{"compound": "NiSi film grown by thermal ALD from sequential NiCl₂ and SiH₃N(CH₃)₂ exposures, in that order, on Ni/Si-terminated NiSi(111)", "system": "doses: 10 Pa for 2 s then 100 Pa for 10 s, with 5 s purges", "method": "a mean-field microkinetic model on rev-vdW-DF2 (worse than guessing on published processes)", "remark": "this model missed its lab check; growth from the precursor alone may be false; some by-products' volatility is assumed; saturation is unsure, as dense layers rebuild the surface; self-limited growth, off the film's composition, with solid NiCl2 favoured; not yet steady; growth may be false, as a reactant would probably just condense", "net Ni deposition per ALD cycle at 100 °C [atoms/nm²]": 0.49, "net Si deposition per ALD cycle at 100 °C [atoms/nm²]": 0.00}